Computed values

formula  symmetry  case  theory  remark  result  lab value
tetragonal Au1 La2 Pt2  P4/mbm, #127  (100) surface, 11.5 Å thick  HSE06 hybrid DFT  -  calculated band gap 0.0 eV  -
KCl3  P-1  S substituting for Cl (4-fold site), 1 in 24  r2SCAN+D3(BJ)-ATM  -  net spin moment of the cell 1 μB; largest spin moment on one atom 0.447 μB  -
AuCu2Zn  Pmm2  (110) surface, 10.8 Å film  GGA-PBEsol  -  work function 4.9 eV  -
orthorhombic Al3 As5 B1 Ga1  Imm2, #44  (010) surface, 7.7 Å thick  DFT-LDA  -  electron affinity 4.6 eV  -
rhombohedral K1 N3  R-3m, #166  (11-20) surface, 4.1 Å thick  SCAN+rVV10  -  ionization energy 5.4 eV  -
hexagonal B1 Co3 Fe1 Y1  P6/mmm, #191  O on the B site, substituted fraction x = 1/6  r2SCAN meta-GGA  -  density of states within about 0.4 eV of the Fermi level 0.676 states/eV per atom; spin polarisation near the Fermi level -45.02 %; net spin moment of the cell 33.58 μB; largest spin moment on one atom 2.924 μB  -
Ge1 Ni3 Si1  -  (11-20) surface slab, slab thickness of about 8 Å, surface indexed in the ordered cell  GGA-PBEsol  -  lattice constant a 4.881 Å; lattice constant b 6.559 Å; mean distance to the nearest neighbour 2.302 Å; height between the outermost atoms 5.995 Å  -
trigonal Mg1 Pb2 S1 Se2  P3m1, #156  (11-20) surface, 10.2 Å thick  r2SCAN meta-GGA  -  electron affinity 3.4 eV  -
PtPd3P  C2/m  (110) surface, 10.6 Å film  r2SCAN meta-GGA  -  density of states within about 0.2 eV of the Fermi level 0.490 states/eV per atom  -
tetragonal Bi2 Mg1 Sn1  I-42d, #122  (110) surface, 11.9 Å thick  HSEsol  -  calculated band gap 0.5 eV  -
S2 Ti1  -  freestanding sheet  MS1  -  ionization energy 6.1 eV  -
monoclinic Al6 Co5 Cu2 Ir1  Pm, #6  -  r2SCAN meta-GGA  -  magnetic moment 0.5 μB per atom  -
monoclinic Cu2 Mg1 S1 Se3 Si1  Cm, #8  (010) surface, 4.0 Å thick  SCAN+rVV10  doubtful: it includes the strain energy of another functional's geometry  surface energy 0.6 J/m²  -
monoclinic In5 Pt4 Rh2 Sn3  Pm, #6  -  r2SCAN+rVV10  -  density of states within about 0.4 eV of the Fermi level 0.439 states/eV per atom  -
demicheleite-(Cl) (BiSCl)  -  Mg on the Bi site, with 25% magnesium  SCAN+rVV10  -  calculated widest gap near the Fermi level 1.204 eV; calculated gap between filled and empty levels 0.255 eV  undoped BiSCl (SbSI type, Pnma): band gap 1.89 eV
Ba2CdTe3  Pnma  neutral Cd vacancy, 48-atom cell  GGA-PBEsol  doubtful: the moment doesn't fit the electron count, so bands are partly filled on this k-mesh  net spin moment of the cell 0.971 μB; largest spin moment on one atom 0.277 μB  -
monoclinic O8 Sr2 Zr3  C2/m, #12  (110) surface, 16.9 Å thick  r2SCAN+D3(BJ)  -  electron affinity 1.6 eV  -
tetragonal Hf1 In3 Sc2  P4/mmm, #123  -  r2SCAN meta-GGA  -  lattice constant a 3.177 Å; lattice constant c 12.99 Å; density 7.761 g/cm³; mean distance to the nearest neighbour 3.119 Å; shortest distance between two atoms 3.116 Å  -
tetragonal Cd1 Cl5 Cs3  I4/mcm, #140  Ga on the Cd site, substituted fraction x = 1/4  RS-DDH  -  calculated widest gap near the Fermi level 3.023 eV; calculated gap between filled and empty levels 2.880 eV; net spin moment of the cell 1 μB; largest spin moment on one atom 0.336 μB  -
D024 TiPt3  P6_3/mmc, #194  Sc on the Pt site (site 1 of 2), substituted fraction x = 1/24  HSE06 hybrid DFT  -  density of states within about 0.4 eV of the Fermi level 0.311 states/eV per atom  -
monoclinic Ba1 O3 Ti1  C2/m, #12  (100) surface, 12.9 Å thick  SevenNet-0 (machine-learned potential)  -  surface energy 0.2 J/m²  -
cubic Nb1 Ru1 Ta2  Fm-3m, #225  (110) surface, 9.0 Å thick  HISS+SOC  doubtful: it includes the strain energy of another functional's geometry  surface energy 2.9 J/m²  -
RhAg3Zn4  P4/mmm  (110) surface, 8.6 Å film  HISS  -  work function 4.6 eV  -
monoclinic Au1 Cd1 K1 S2  P2/c, #13  (010) surface, 5.3 Å thick  r2SCAN+rVV10  -  ionization energy 5.0 eV  -
tetragonal Cu2 Pd1 Y3  P4/mmm, #123  (110) surface, 4.9 Å thick  r2SCAN meta-GGA  -  mean distance to the nearest neighbour 2.751 Å; distance between the film's outermost nuclei 2.559 Å; shortest distance between two atoms 2.725 Å  -
monoclinic Ge9 Sn5  Cm, #8  neutral antisite Ge on the Sn sublattice (site 5 of 5), germanium-rich, 42 atoms/cell  SG4  doubtful: it includes the strain energy of another functional's geometry  formation energy 0.1 eV  -
monoclinic Ni5 Pd1 Se5 Te3  Cm, #8  -  mBEEF  doubtful: it includes the strain energy of another functional's geometry  energy of mixing from PdNi5Se8 and PdNi5Te8 in the F-43m structure 15.84 meV/atom  -
trigonal Co1 Cu2 Ni2  P-3m1, #164  -  vdW-DF-cx  -  magnetic moment 0.6 μB per atom  -
rhombohedral Ag1 Cu2 Ni1  R3m, #160  (11-20) surface, 7.9 Å thick  r2SCAN+rVV10  doubtful: it includes the strain energy of another functional's geometry  surface energy 1.7 J/m²  -
monoclinic Cd2 Hg1 Se1 Te2  Cm, #8  (010) surface, 4.5 Å thick  HSE06 hybrid DFT  -  electron affinity 3.4 eV  -
V4GaC2  Cmcm  Cd substituting for Ga, 1 in 6  r2SCAN meta-GGA  -  lattice constant a 3.046 Å; lattice constant b 9.985 Å; lattice constant c 10.43 Å; mean distance from the doped site to its 6 nearest neighbours 2.612 Å; change in volume per atom 1.237 %  -
rhombohedral Au1 Pt3 Sb8  R-3, #148  -  GGA-PBEsol  -  lowest optical phonon at the zone centre (negative if imaginary) 61.05 cm⁻¹  -